Calculated properties

PET-OMAD-S (machine-learned potential) run on In4N2AsSb (Pmm2) finished: bulk modulus = 75 GPa
PBEsol run on BaSrLa2Zn4Si4 (C2/m) finished: bulk modulus = 65 GPa
HSE06 run on Ga1 Pt2 Y3 (P4/mmm) finished: bulk modulus = 94 GPa
PET-OMAD-S (machine-learned potential) run on Cd1 Pb1 Se2 (C2/m) finished: bulk modulus = 56 GPa
SevenNet-0 (machine-learned potential) run on B2 S1 Sb1 Zr4 (P-6m2) finished: bulk modulus = 125 GPa
HSE06 run on Br4 In2 Na1 Rb1 (P2/m) finished: bulk modulus = 16 GPa
PBEsol run on Os1 Pt5 (Cmmm) finished: bulk modulus = 307 GPa
PBEsol run on Ba1 Hf1 La2 O6 (R3) finished: bulk modulus = 106 GPa
PBEsol run on Ba1 Bi1 Cd1 H1 (P3m1) finished: bulk modulus = 37 GPa
rVV10 run on In2 Te5 (C2/m) finished: bulk modulus = 22 GPa
SevenNet-l3i5 (machine-learned potential) run on Fe3 Ir3 Nb2 Ni3 V1 (P-1) finished: bulk modulus = 240 GPa
HSE12 run on Al1 In1 Zr4 (P-6m2) finished: bulk modulus = 109 GPa
SevenNet-0+D3(BJ) (machine-learned potential) run on IrSnTe (P21/c) finished: bulk modulus = 112 GPa
PET-OMat-S (machine-learned potential) run on CuAlSiSe4 (I-4) finished: bulk modulus = 41 GPa
PET-MAD-S 1.6 (machine-learned potential) run on MgHf2Zr (P4mm) finished: bulk modulus = 63 GPa
rVV10 run on Nb2 S3 Se1 (P-3m1) finished: bulk modulus = 45 GPa
PBEsol run on Bi2 P2 Ti1 Zr3 (P3m1) finished: bulk modulus = 116 GPa
r2SCAN run on GdAuF6 (R-3) (remark: doubtful: it relaxed to a cell whose proportions differ from the given one's by over 8%) finished: bulk modulus = 17 GPa
HSE06 run on N2 O1 Zr2 (I4/mmm) finished: bulk modulus = 161 GPa
PBEsol run on Mg1 N1 Sc1 Y2 (P4/mmm) finished: bulk modulus = 82 GPa
PET-OMAD-S (machine-learned potential) run on Hg4 S1 Se1 Te2 (P3m1) finished: bulk modulus = 45 GPa
PET-OMAD-S (machine-learned potential) run on Ca3Hf2ZrBi6 (C2/m) finished: bulk modulus = 53 GPa
EAM (force field) run on Ti2WNi (Fm-3m) finished: bulk modulus = 156 GPa
MACE-MPA-0 (machine-learned potential) run on Sc2 Ti1 Zn3 (Cmmm) finished: bulk modulus = 72 GPa